With rSCAN, we obtain for Na2TaNbO6 (space group Pmm2) (1 + 1 superlattice) an electron effective mass m* of 0.47 m₀.